Simulation summary

Q: What does DFT-LDA give for YNbN$_2$ [Pnma, #62]?
A: The density of states within about 0.4 eV of the Fermi energy is 0.275 states/eV per atom.

Task: estimate the GGA-PBEsol result for Pd substituting for Sb in Cu$_3$SbSe$_4$ [I-42m, #121] (1/4 substitution).
Answer: density of states within about 0.4 eV of the Fermi energy 0.450 states/eV per atom

Task: estimate the r²SCAN result for Pd substituting for Rh in Mg2RhSn [P63/mmc] (1 in 8).
Answer: density of states within about 0.4 eV of the Fermi energy 0.328 states/eV per atom

Q: What does r²SCAN give for Se substituting for S (site 2 of 5) in TaW$_3$S$_5$Te$_3$ [Pm, #6] (1/10 substitution)?
A: The density of states within about 0.4 eV of the Fermi energy is 0.310 states/eV per atom.

Q: What does HSE give for W substituting for Ta in gamma′-TaCo$_3$ (25% W-doped)?
A: The density of states within about 0.4 eV of the Fermi energy is 0.451 states/eV per atom.

Q: What does SOGGA give for LaY$_3$Au$_2$ [P4/mmm, #123]?
A: The density of states within about 0.4 eV of the Fermi energy is 1.006 states/eV per atom.

Task: estimate the r²SCAN+SOC result for Cu substituting for Pd (site 1 of 3) in Pd$_3$Ni$_5$Ge$_4$ [Pm, #6] (1/6 substitution).
Answer: density of states within about 0.4 eV of the Fermi energy 0.469 states/eV per atom

Q: What does GGA-PBEsol give for Sr substituting for Ba in BaPt2Ga2 [I4/mmm] (1 in 5)?
A: The density of states within about 0.4 eV of the Fermi energy is 0.530 states/eV per atom.